Calculated properties

According to DFT (r2SCAN), orthorhombic Ca8Pd2Au3 intermetallic (space group Cmmm, No. 65) has an ε″ (interband, 3 eV) of 3.1 and an ε″ (interband, 5 eV) of 3.9.

According to DFT (r2SCAN), tetragonal Ti2Ni2Al intermetallic (space group P42/mnm, No. 136) has an ε″ (interband, 0.5 eV) of 58, an ε″ (interband, 0.75 eV) of 46, an ε″ (interband, 1 eV) of 52, an ε″ (interband, 1.25 eV) of 37, an ε″ (interband, 1.5 eV) of 30 and an ε″ (interband, 2 eV) of 28.

At the DFT (r2SCAN) level, orthorhombic YFeNi intermetallic (space group Imma, No. 74) shows an ε″ (interband, 0.5 eV) of 43, an ε″ (interband, 0.75 eV) of 42, an ε″ (interband, 1 eV) of 46, an ε″ (interband, 1.25 eV) of 35, an ε″ (interband, 1.5 eV) of 29 and an ε″ (interband, 2 eV) of 21.

At the DFT (r2SCAN) level, tetragonal Sc5Pt4Cu intermetallic (space group P4/mmm, No. 123) shows an ε″ (interband, 3 eV) of 3.5 and an ε″ (interband, 5 eV) of 18.

At the DFT (r2SCAN) level, tetragonal BaIn2Al2 intermetallic (space group I4/mmm, No. 139) shows an ε″ (interband, 0.5 eV) of 34, an ε″ (interband, 0.75 eV) of 26, an ε″ (interband, 1 eV) of 22, an ε″ (interband, 1.25 eV) of 27, an ε″ (interband, 1.5 eV) of 28 and an ε″ (interband, 2 eV) of 29.

According to r2SCAN+rVV10, orthorhombic sodium barium oxide NaBa2O (space group Cmme, No. 67) has an ε″ (interband, 0.5 eV) of 39, an ε″ (interband, 0.75 eV) of 17, an ε″ (interband, 1 eV) of 9.1, an ε″ (interband, 1.25 eV) of 7.9, an ε″ (interband, 1.5 eV) of 5.9 and an ε″ (interband, 2 eV) of 1.9.

At the r2SCAN+rVV10 level, tetragonal Ca2SbAs2 (space group P4/mbm, No. 127) shows an ε″ (interband, 3 eV) of 8.0 and an ε″ (interband, 5 eV) of 7.9.

According to r2SCAN+rVV10, cubic yttrium scandium selenide Y6ScSe8 (space group Fm-3m, No. 225) has an ε″ (interband, 0.5 eV) of 13, an ε″ (interband, 0.75 eV) of 9.4, an ε″ (interband, 1 eV) of 3.7, an ε″ (interband, 1.25 eV) of 1.5, an ε″ (interband, 1.5 eV) of 1.2 and an ε″ (interband, 2 eV) of 1.7.

At the DFT (r2SCAN) level, tetragonal CaRhSn intermetallic (space group P4/nmm, No. 129) shows an ε″ (interband, 0.5 eV) of 18, an ε″ (interband, 0.75 eV) of 20, an ε″ (interband, 1 eV) of 21, an ε″ (interband, 1.25 eV) of 20, an ε″ (interband, 1.5 eV) of 18 and an ε″ (interband, 2 eV) of 15.

At the DFT (r2SCAN) level, hexagonal SrAg6In4 intermetallic (space group P-6, No. 174) shows an ε″ (interband, 3 eV) of 8.2 and an ε″ (interband, 5 eV) of 3.5.

According to r2SCAN+rVV10, monoclinic potassium mercury bromide K2Hg2Br5 (space group C2/m, No. 12) has an ε″ (interband, 0.5 eV) of 0.00, an ε″ (interband, 0.75 eV) of 0.00, an ε″ (interband, 1 eV) of 1.4, an ε″ (interband, 1.25 eV) of 11, an ε″ (interband, 1.5 eV) of 7.6 and an ε″ (interband, 2 eV) of 0.00.

At the DFT (r2SCAN) level, orthorhombic Cu2Zn intermetallic (space group Cmcm, No. 63) shows an ε″ (interband, 3 eV) of 6.3 and an ε″ (interband, 5 eV) of 6.6.

According to DFT (r2SCAN), tetragonal Y2ZnAl2 intermetallic (space group P4/mbm, No. 127) has an ε″ (interband, 0.5 eV) of 65, an ε″ (interband, 0.75 eV) of 34, an ε″ (interband, 1 eV) of 33, an ε″ (interband, 1.25 eV) of 35, an ε″ (interband, 1.5 eV) of 31 and an ε″ (interband, 2 eV) of 20.

At the DFT (r2SCAN) level, ZrCu3 (space group Pmmn) shows an ε″ (interband, 3 eV) of 12 and an ε″ (interband, 5 eV) of 11.

According to DFT (r2SCAN), hexagonal Ba2Mg6Ag3 intermetallic (space group P-62m, No. 189) has an ε″ (interband, 0.5 eV) of 96, an ε″ (interband, 0.75 eV) of 52, an ε″ (interband, 1 eV) of 37, an ε″ (interband, 1.25 eV) of 28, an ε″ (interband, 1.5 eV) of 18 and an ε″ (interband, 2 eV) of 8.8.

According to DFT (r2SCAN), WPd2Ag (space group P4/mmm) has an ε″ (interband, 0.5 eV) of 79, an ε″ (interband, 0.75 eV) of 47, an ε″ (interband, 1 eV) of 36, an ε″ (interband, 1.25 eV) of 28, an ε″ (interband, 1.5 eV) of 25 and an ε″ (interband, 2 eV) of 19.

At the DFT (r2SCAN) level, tetragonal calcium rhodium palladium antimonide Ca2Rh3PdSb4 (space group P-4m2, No. 115) shows an ε″ (interband, 0.5 eV) of 63, an ε″ (interband, 0.75 eV) of 45, an ε″ (interband, 1 eV) of 31, an ε″ (interband, 1.25 eV) of 24, an ε″ (interband, 1.5 eV) of 14 and an ε″ (interband, 2 eV) of 8.0.

At the DFT (r2SCAN) level, hexagonal lanthanum manganese germanide LaMn3Ge2 (space group P63/mmc, No. 194) shows an ε″ (interband, 0.5 eV) of 38, an ε″ (interband, 0.75 eV) of 25, an ε″ (interband, 1 eV) of 22, an ε″ (interband, 1.25 eV) of 18, an ε″ (interband, 1.5 eV) of 17 and an ε″ (interband, 2 eV) of 13.

According to DFT (r2SCAN), LaSc2Pt4Al (space group R-3m) has an ε″ (interband, 3 eV) of 8.6 and an ε″ (interband, 5 eV) of 9.3.

According to DFT (r2SCAN), tetragonal Ti5Ge2Sb (space group I4/mcm, No. 140) has an ε″ (interband, 3 eV) of 12 and an ε″ (interband, 5 eV) of 9.9.

At the DFT (r2SCAN) level, orthorhombic HfTaIr intermetallic (space group Pmmn, No. 59) shows an ε″ (interband, 3 eV) of 15 and an ε″ (interband, 5 eV) of 12.

According to DFT (r2SCAN), orthorhombic BaCu3Ga2 intermetallic (space group Cmcm, No. 63) has an ε″ (interband, 3 eV) of 13 and an ε″ (interband, 5 eV) of 5.4.

According to DFT (r2SCAN), monoclinic Ta2Nb5W5 intermetallic (space group C2/m, No. 12) has an ε″ (interband, 0.5 eV) of 85, an ε″ (interband, 0.75 eV) of 40, an ε″ (interband, 1 eV) of 28, an ε″ (interband, 1.25 eV) of 22, an ε″ (interband, 1.5 eV) of 21 and an ε″ (interband, 2 eV) of 22.

According to r2SCAN+rVV10, hexagonal Ca4Rh2CuZn intermetallic (space group P-6m2, No. 187) has an ε″ (interband, 0.5 eV) of 82, an ε″ (interband, 0.75 eV) of 25, an ε″ (interband, 1 eV) of 15, an ε″ (interband, 1.25 eV) of 13, an ε″ (interband, 1.5 eV) of 11 and an ε″ (interband, 2 eV) of 12.